aqueous conversion of [Co(NH3)6]²⁺ (octahedral, quartet) to [Co(NH3)6]²⁺ (octahedral, doublet) by LC-ωPBE-D3(BJ)/SMD//B3LYP-D4 with no outer waters (remark: not checked against measurements) → standard Gibbs energy change at 25 °C 27.6 kJ/mol